DFT results

Task: estimate the PBEsol ΔSCF on r²SCAN+rVV10 geometries result for a surface In atom (bonded to 3 As, and to Cl of the adsorbate; 0.3 Å below the adsorbate-free surface's top heavy atom) beside reacted Cl2 (split into Cl (on In) and Cl (on As)) on pristine In0.5Ga0.5As(110) (adsorbate coverage of 0.69 per nm²) (remark: its lab check passed, but had no case like this; the alloy is an ordered stand-in; its calibration, in a metal, may not carry over; other products may be lower).
Answer: binding energy Eb of the indium 3d5/2 level with respect to the vacuum level of the surface without adsorbates (calibrated to one measured line) 449.03 eV

Q: What does PBEsol ΔSCF on r²SCAN+rVV10 geometries give for a surface In atom (bonded to 5 O, and to F of the adsorbate; 0.8 Å below the adsorbate-free surface's top heavy atom; one of 2 alike) beside reacted XeF2 (split into FXe (on O) and F (on In)) on bare bixbyite In2O3(111) (coverage 0.56 per nm²) (remark: its lab check passed, but had no case like this; its calibration, in a metal, may not carry over; other products may be lower)?
A: The binding energy Eb of the indium 3d5/2 level with respect to the vacuum level of the surface without adsorbates (calibrated to one measured line) is 449.45 eV.

Q: What does r²SCAN ΔSCF on r²SCAN+rVV10 geometries give for an In atom (in C2H6In; bonded to 2 C, and to 2 F of the surface) of reacted InMe3 (split into C2H6In (on Al and F) and CH3 (on Al)) on AlN(0001) with a 3:4 ratio of adsorbed F to top-layer Al (adsorbate coverage of 1.00 per nm²) (remark: its lab check passed, but had no case like this; the slab has an unscreened polarization field; the slab's own field lowers the top's lines by roughly 0.55 eV against the substrate's; its calibration, in a metal, may not carry over; other products may be lower)?
A: The binding energy Eb of the indium 3d5/2 level with respect to the vacuum level of the surface without adsorbates (calibrated to one measured line) is 451.85 eV.

Q: What does HSE06 ΔSCF on r²SCAN+rVV10 geometries give for a surface In atom (bonded to 3 P, and to O of the adsorbate; 0.5 Å below the adsorbate-free surface's top heavy atom) beside intact adsorbed RuO4 on pristine InP(110) (adsorbate coverage of 0.68 per nm²) (remark: its lab check passed, but had no case like this; partly dissociated, with a bond stretched by over 18%; its calibration, in a metal, may not carry over; at best metastable, as a reacted form is lower)?
A: The binding energy Eb of the indium 3d5/2 level with respect to the vacuum level of the surface without adsorbates (calibrated to one measured line) is 449.47 eV.

Q: What does PBEsol ΔSCF on r²SCAN+rVV10 geometries give for an In atom (in CH5InN; bonded to N and C, and to 2 O of the surface) of the adsorbed product of the step O-InMe2* + NH3 → O-InMe(NH2)* + CH4 (earlier: InMe3 binds at O-H and loses Me as CH4) on hydroxylated α-cristobalite SiO2(101) (single silanols, 4.9 OH/nm²) (adsorbate coverage of 0.61 per nm²) (remark: its lab check passed, but had no case like this; its calibration, in a metal, may not carry over; the product may have lower forms)?
A: The binding energy Eb of the indium 3d5/2 level with respect to the vacuum level of the surface without adsorbates (calibrated to one measured line) is 451.09 eV.

Q: What does HSE06 ΔSCF on r²SCAN+rVV10 geometries give for an In atom (in CH3In; bonded to C, and to 3 O of the surface) of the adsorbed product of the step O-H* + O-InMe2* → (O)2InMe* + CH4 (earlier: InMe3 binds at O-H and loses Me as CH4) on hydroxylated α-Al2O3(0001), with 15.3 bridging OH per nm² (coverage 0.73 per nm²) (remark: its lab check passed, but had no case like this; its calibration, in a metal, may not carry over; the product may have lower forms)?
A: The binding energy Eb of the indium 3d5/2 level with respect to the vacuum level of the surface without adsorbates (calibrated to one measured line) is 448.60 eV.